the reaction Hf(N(CH3)2)3(NH3)(Cp)* → Hf(N(CH3)2)3(NH2)(Cp)* + H* on Hf/N-terminated HfN(100) / rev-vdW-DF2 (remark: a much lower path may exist) / N-H distance in the transition state (breaking bond) 1.25 Å / magnitude of the transition state's imaginary frequency (rigid slab) 1086 cm-1 / net Bader charge on the adsorbate in the transition state -0.41 e / zero-point correction to the forward barrier -0.13 eV